Computed values

ScNiGa2 (Cmcm)
functional: r²SCAN
real dielectric function ε1(633 nm): -2.2
imaginary part of the dielectric function at 633 nm: 20

Ti3Ir2In3 (P-62m)
functional: r²SCAN
real dielectric function ε1(633 nm): -1.5
imaginary part of the dielectric function at 633 nm: 25

Au5Zn7 (C2/m)
functional: r²SCAN
real dielectric function ε1(633 nm): -19
imaginary part of the dielectric function at 633 nm: 17

Y2Ir2Ga (Immm)
functional: r²SCAN
real dielectric function ε1(633 nm): -0.38
imaginary part of the dielectric function at 633 nm: 11

Ac3Bi2Te (Immm)
functional: r2SCAN+rVV10
real dielectric function ε1(633 nm): 11
imaginary part of the dielectric function at 633 nm: 6.1

Y4Rh5In (P4/mmm)
functional: r²SCAN
real dielectric function ε1(633 nm): -3.4
imaginary part of the dielectric function at 633 nm: 12

ThPtIn (P-62m)
functional: r²SCAN
real dielectric function ε1(633 nm): 4.4
imaginary part of the dielectric function at 633 nm: 26

ZrNbSn (I4/mmm)
functional: r²SCAN
real dielectric function ε1(633 nm): -2.1
imaginary part of the dielectric function at 633 nm: 24